clean Rh(111), full inhibitor layer of (dimethylamino)trimethylsilane (bound by SiMe3(NMe2) → SiC5H14N* + ½ H2), 0.99 nm² slab cell, inhibitor loading 2.0 molecules/nm²
functional: r2SCAN+rVV10
mean length of the C-Rh bonds to the surface: 2.08 Å
mean length of the N-Rh bonds to the surface: 2.22 Å
mean Bader charge of a molecule's largest adsorbed fragment: -0.16 e
change in the cell's dipole moment from the uninhibited surface (positive if its positive end points outward): 1.00 e Å